4H-carborundum, ruthenium-on-silicon substitution, at the h site of Si, total magnetic moment 1 μ_B for q = +1 and 0 μ_B for q = 0 by HSE06 (remark: such values missed their lab check) → emission width at 0 K (electron capture at charge +1) 0.35 eV, emission width at 0 K (hole capture at charge 0) 0.34 eV
gas-phase ligand exchange PtH2(MeCp)(CH3) + SiH4 → PtH3(MeCp) + SiH3CH3 by transition-state theory with Eckart tunneling on r2SCAN-D4//ωB97X-D3(BJ) (remark: not checked against measurements; a far lower saddle may exist) → log10 of the rate constant in cm³ molecule⁻¹ s⁻¹ (100 °C, high-pressure limit) -37.7, log10 of the rate constant in cm³ molecule⁻¹ s⁻¹ (200 °C, high-pressure limit) -32.6, log10 of the rate constant in cm³ molecule⁻¹ s⁻¹ (300 °C, high-pressure limit) -29.2, log10 of the rate constant in cm³ molecule⁻¹ s⁻¹ (400 °C, high-pressure limit) -26.8
Si2N2O [Cmc21], Cr on Si's site, charge +1, spin 1/2, about C1 symmetry, nucleus: N with 1 Cr at 1.75 Å and 2 Si at 1.77 Å, 1.75 Å from the atom with the most spin by r2SCAN on HSE06 geometries (remark: in a test radical the isotropic part was over 25% off the all-electron value) → isotropic ¹⁴N hyperfine coupling a -9.46 MHz, axial ¹⁴N hyperfine coupling b (A∥ = a + 2b) -4.73 MHz
monoclinic hafnium(IV) oxide, nitrogen-on-oxygen substitution neighboring a nitrogen-on-oxygen substitution, at O sites with 3 Hf neighbors (average 2.08 Å) and 3 Hf neighbors (average 2.08 Å), spin moment 0 μB in the 0 charge state and 1 μB in the -1 charge state, with the -1 charge state in a metastable structure by r2SCAN (remark: it has rearranged away from the named sites; one charge is never the lowest (negative U); from an extrapolated curve; such values missed their lab check) → relaxation energy (charge -1, from the geometry of charge 0) 0.96 eV, Huang Rhys factor (charge -1, from the geometry of charge 0) 33
Ir thermal ALD on Ir(211) with Ir(C2H4)2(acac) as precursor and O3 as co-reactant, doses: 10 Pa for 2 s then 100 Pa for 10 s, with 5 s purges, acac: acetylacetonate by a mean-field microkinetic model on r2SCAN+rVV10//rev-vdW-DF2 (worse than guessing on published processes) (remark: this model missed its lab check; every site acts as a step edge in the model; the model has no sink for the precursor's carbon, so any that stays limits growth; crowding rests on a rough rule) → lowest temperature of the ALD window (scanned from 50 to 400 °C) 200 °C
gaseous PhOMe, name: anisole by binary-encounter-Bethe (BEB) theory on G0W0 levels//ωB97X-D3(BJ) (remark: not checked against measurements) → electron energy at the peak of the ionization cross section 75 eV
SiO2 layer on the (110) surface of silicon, O atom (bonded to 2 Si at 1.61 to 1.62 Å with an angle of 138°; 2.2 Å from the defect's centre; 1.8 Å into the amorphous SiO2 from the interface) at a Si dangling bond (backed by two O and one Si) with added Cl (charge 0; 1.8 Å into the amorphous SiO2 from the interface) in a stack by r2SCAN ΔSCF on HSE06 geometries (remark: atoms' shifts narrowly missed their lab check; one small model of the interface) → core-level O 1s binding-energy shift (relative to the same atom without the defect) 0.18 eV
Si(100)-(2×1) slab fully H-capped at the dimers, one H per dimer atom, etch step F2(g) → 2 F (together on a further Si), with the surface's Si-Si and Si-H parted, and Si-H formed (the first reaction of F2 near the Si-Si dimer bond of (*Si)2(*SiH)SiF), 1.18 nm² slab cell by HSE06-D3(BJ)//r2SCAN+rVV10 (remark: r2SCAN+rVV10 missed its lab check on barriers; another bond may react more easily; other bonds change too; the saddle may be that of another motion) → reverse barrier 7.29 eV
beta-trisilicon tetranitride, titanium-on-silicon substitution neighboring a magnesium-on-silicon substitution, N↑ − N↓ equivalent to 0 μB at q = -2 and 1 μB at q = -3 by DD-r2SCAN (remark: the pair isn't bound at some charges; such values missed their lab check) → emission width at 0 K (electron capture at charge -2) 0.60 eV, emission width at 0 K (hole capture at charge -3) 0.61 eV
m-zirconium(IV) oxide, nitrogen-on-oxygen substitution neighboring a fluorine-on-oxygen substitution, charge +1, spin 1/2, on the O site with 3 Zr at a mean 2.09 Å and the O site with 3 Zr at a mean 2.09 Å, about C1 symmetry, nucleus: Zr with 6 O at 2.06 to 2.30 Å and 1 N at 2.15 Å, 2.15 Å from the atom with the most spin by HSE06 (remark: this charge is never the stable one; the isotropic part is numerically unsure by about 3 MHz; the isotropic part lacks core polarization) → isotropic ⁹¹Zr hyperfine coupling a 14.2 MHz
ZrSiO4 [I41/amd], N migration by the interstitial mechanism, path: the lowest for long-range travel, charge -3 by r2SCAN (remark: a rival form or path lies close; not checked against measurements) → migration volume (positive if pressure raises the barrier) -4.9 Å³, slope of the migration barrier with tensile biaxial strain in the (001) plane 129 meV/%, slope of the migration barrier with tensile strain under uniaxial stress along [100] (minimum over orientations) 57 meV/%, slope of the migration barrier with tensile strain under uniaxial stress along [100] (maximum over orientations) 66 meV/%
amorphous HfAl2O5, reaction Hf-O + H2 → Hf-H + H-O of one molecule with one Hf-O bond, lowest found in a search over such bonds by r2SCAN on r2SCAN+rVV10 geometries (remark: the same calculation in r2SCAN+rVV10 missed its lab check on reaction energies; a learned potential made the glass; the search is unsure in glasses with a metal; the attacked bond doesn't fully break) → reaction energy (from the free gas and the empty glass, negative if favourable) 0.64 eV
Ta_Al substitutional defect at the Σ11 (113)/[1-10] symmetric tilt GB in L1₂ Al3Sc, solute coverage of 0.9 nm⁻² by r2SCAN (remark: not checked against measurements) → segregation energy from the same sort of site in bulk Al3Sc (negative if bound) (most stable site) -0.35 eV
α-Ga2O3 [R-3c], interstitial Al, charge +3, no free-carrier scattering, 1e20 defects/cm³ by r2SCAN + T-matrix and Boltzmann transport (remark: this method missed its lab check on dopants that give free carriers; the defect's scattering is probably a little low) → mean phonon-defect scattering rate (1.5 THz) 9.8 ns⁻¹, mean phonon-defect scattering rate (2 THz) 36 ns⁻¹, mean phonon-defect scattering rate (3 THz) 270 ns⁻¹, mean phonon-defect scattering rate (4 THz) 190 ns⁻¹, mean phonon-defect scattering rate (6 THz) 170 ns⁻¹, mean phonon-defect scattering rate (8 THz) 230 ns⁻¹
amorphous multicomponent oxide with In, Ga and Zn cations in a mole ratio of 5:1:3, O atom (bonded to 1 In, 2 Ga and 1 Zn; 3.72 Å from the defect) at interstitial H (charge +1; as a hydroxyl; nearest metals Zn at 2.4 Å, Zn at 2.5 Å, Zn at 2.5 Å, In at 2.6 Å and In at 2.7 Å) by r2SCAN (remark: not checked against measurements; a learned potential made the glass; the structure isn't a minimum in HSE06; includes a lasting rearrangement of the glass; without the cell's charged background, about 0.2 eV higher per unit of positive charge; with the core hole its sign may differ) → initial-state O 1s binding-energy shift (relative to its element's mean in the defect-free film) -0.24 eV, initial-state O 1s binding-energy shift (relative to the same atom without the defect) -0.08 eV
amorphous InGaZnO4 with 6.9 OH per nm², band of the Ga-O stretch of O bonded to Ga and W (one mode per cell) at the reacting site after the step O-H* + WF6 → O-WF5* + HF, 1.2 nm² cell by r2SCAN+rVV10 (remark: one small patch, and a learned potential made the glass; the product may have lower forms) → mean length of the stretching bonds 1.900 Å, Cartesian force constant between the bond's two atoms (along the bond) 7.2 eV/Å²